Calculated properties

| Formula | Space group | Case | Theory | Result |
|---|---|---|---|---|
| KBa3Nb4O12 | P4/mmm | neutral Nb monovacancy, 40-atom cell | HSE06 hybrid DFT | density of states within about 0.4 eV of the Fermi level 0.092 states/eV per atom |
| MoNbAs3 | C2/m | neutral Mo-on-Nb antisite, 30-atom cell | DFT (PBEsol) | density of states within about 0.4 eV of the Fermi level 0.462 states/eV per atom |
| Sc4AuZn3 | P4/mmm | - | HSE06 hybrid DFT | density of states within about 0.4 eV of the Fermi level 0.447 states/eV per atom |
| BaGa3Si | I4mm | neutral Ga-on-Si antisite, 45-atom cell | HSE06 hybrid DFT | density of states within about 0.4 eV of the Fermi level 0.212 states/eV per atom |
| PdPt19Al12 | Cm | - | r2SCAN+SOC | density of states within about 0.4 eV of the Fermi level 0.285 states/eV per atom |
| Ti6Rh7Al16 | Fm-3m | vanadium substituting for Ti, 1 in 6 | DFT (PBEsol) | density of states within about 0.4 eV of the Fermi level 0.485 states/eV per atom |
| MnFeSi2 | P4/mmm | neutral Fe-on-Mn antisite, 32-atom cell | DFT (PBEsol) | density of states within about 0.4 eV of the Fermi level 0.694 states/eV per atom |
| WAs2 | C2/m | N substituting for As (6-fold site), 1 in 24 | DFT (PBEsol) | density of states within about 0.4 eV of the Fermi level 0.407 states/eV per atom |
| CaCu6O8 | Fm-3m | neutral O monovacancy, 30-atom cell | DFT-LDA | density of states within about 0.4 eV of the Fermi level 0.512 states/eV per atom |
| RhCuZn6 | Pmm2 | neutral Rh monovacancy, 32-atom cell | r2SCAN meta-GGA | density of states within about 0.4 eV of the Fermi level 0.285 states/eV per atom |
| RhPt2Cu8 | C2/m | neutral Cu monovacancy (site 1 of 4), 33-atom cell | HSE06 hybrid DFT | density of states within about 0.4 eV of the Fermi level 0.272 states/eV per atom |
| La2AgAl7 | P-4m2 | neutral Al self-interstitial, 30-atom cell | r2SCAN meta-GGA | density of states within about 0.4 eV of the Fermi level 0.413 states/eV per atom |
| Ti3RePd10Cu2 | Pmmm | - | r2SCAN meta-GGA | density of states within about 0.4 eV of the Fermi level 0.706 states/eV per atom; spin polarisation near the Fermi level 39.50 %; largest spin moment on one atom 2.554 μB |
| CoCu5Al4 | C2/m | - | r2SCAN meta-GGA | density of states within about 0.4 eV of the Fermi level 0.342 states/eV per atom; spin polarisation near the Fermi level -24.25 %; largest spin moment on one atom 1.667 μB |
| Zr2Ir3PtSi4 | P-4m2 | neutral Zr-on-Ir antisite (4-fold site), 40-atom cell | vdW-DF2 | density of states within about 0.4 eV of the Fermi level 0.389 states/eV per atom |
| La2RuNi3 | R-3m | Y substituting for La, 1 in 8 | HISS+SOC | density of states within about 0.4 eV of the Fermi level 0.513 states/eV per atom |
| RuInPb | Imma | - | GAM | density of states within about 0.4 eV of the Fermi level 0.757 states/eV per atom |
| Pd3B | Pnma | Pt substituting for Pd (13-fold site), 1 in 24 | r2SCAN meta-GGA | density of states within about 0.4 eV of the Fermi level 0.354 states/eV per atom |
| Sn6AsTe3S2 | C2/m | Bi substituting for Sn (site 1 of 2), 1 in 18 | optB88-vdW | density of states within about 0.4 eV of the Fermi level 0.276 states/eV per atom |
| ZrTiF6 | R-3m | - | EV93 | density of states within about 0.4 eV of the Fermi level 0.477 states/eV per atom; largest spin moment on one atom 1.418 μB |
| Sn3Te | P4/mmm | - | optPBE-vdW | density of states within about 0.4 eV of the Fermi level 0.449 states/eV per atom |
| Pd5CdP | P4/mmm | neutral Cd monovacancy, 28-atom cell | SCAN+rVV10 | density of states within about 0.4 eV of the Fermi level 0.507 states/eV per atom |
| Mo5B3 | Fmmm | Ga substituting for B (10-fold site), 1 in 12 | r2SCAN meta-GGA | density of states within about 0.4 eV of the Fermi level 0.504 states/eV per atom |
| ZrTiZnGa | I-4m2 | - | HSE12s | density of states within about 0.4 eV of the Fermi level 0.607 states/eV per atom |